Formula, Space group, Theory, Remark, Result
Ti2WAl5, No. 47, HSE06 hybrid DFT, without LO-TO splitting, highest optical phonon frequency at Γ 369 1/cm
Al2Se2Te, No. 71, PET-OMAD-S (machine-learned potential), -, softest optical mode frequency at q = 0 (negative if unstable) -29.54 1/cm
HgZn5S4Se2, No. 156, DFT (PBEsol), -, formation energy from the elements -0.7 eV atom⁻¹
HfZrPt2Se4Te4, No. 8, HSE06+D3(BJ), -, theoretical energy band gap 0.0 eV
CoNiZn2, No. 139, MACE-MPA-0 (machine-learned potential), -, maximum zone-centre vibrational frequency of the computational cell 246.6 1/cm
BaBe2P2, No. 164, TPSS, doubtful: the gap is so narrow that the bands may be crossed or inverted, theoretical energy band gap 0.1 eV
Rh3Zn, No. 123, r²SCAN+SOC, -, formation energy from the elements -0.2 eV atom⁻¹
In4GaAs5, No. 160, TM, -, formation energy from the elements -0.2 eV atom⁻¹